First-principles data

According to BEEF-vdW on rev-vdW-DF2 geometries, an ordered monolayer of the thiol C12H23F3S (R-SH → RS* + ½ H2, R = 12,12,12-trifluorododecyl) on clean Ni(111) single-crystal surface (molecules packed at 3.85 per nm², 1 to a cell) (remark: not checked against measurements; uncertain by about 0.2 μB) has a change in the ferromagnetic slab's spin moment on coating of -0.2 μB per molecule.